Simulation summary

Crystal	Symmetry	Method	Remark	Energy of formation [eV/atom]
Ba2FeSbO6	Fm-3m, cubic	SCAN	not the ground state; doubtful: it includes the strain energy of another functional's geometry	-2.42
Ag3In2I5	C2/m, monoclinic	DFT-PBEsol	-	-0.40
Sr2AgAuO4	C2/m, monoclinic	DFT-PBEsol	-	-1.58
SrAgPt2Sn	I-4m2	hybrid DFT (HSE06)	doubtful: it includes the strain energy of another functional's geometry	-0.61